DFT results

SnTe (tin telluride) (#63) by LDA (remark: doubtful) => DOS near E_F (about ±0.2 eV) 0.032 states/eV per atom
Gd₂ReC₂ (gadolinium rhenium carbide) (#62) by PBE+U => formation energy -0.32 eV/atom
In5SbSe2Te7 (P3m1), on the lattice of Bi5SbSe2Te7 by rVV10 => DOS near E_F (about ±0.4 eV) 0.453 states/eV per atom
Mo₃SnTe₈ (molybdenum tin telluride), two-dimensional structure, strained +2.4% along both in-plane axes by r2SCAN+rVV10 (remark: doubtful) => vacuum work function 4.76 eV
TiReS₄ (titanium rhenium sulfide) (#187), at the lattice parameters of TiReSe₄ by rev-vdW-DF2 => magnetic moment 0.02 μB per atom
TiZr₂TaSe₈ (titanium zirconium tantalum selenide) (#12) by GFN1-xTB (tight binding) (remark: doubtful: it relaxed to a cell whose proportions differ from the given one's by over 8%) => bulk modulus K 44 GPa
ordered In₀.₂₅Ga₀.₂₅Al₀.₅Sb₀.₂₅As₀.₇₅ (#6) by PET-OMAD-S (machine-learned potential) => volume per atom 25.6 Å3/atom
ordered Si₀.₅Ge₀.₅ (#38) by GFN1-xTB (tight binding) => volume per atom 23.1 Å3/atom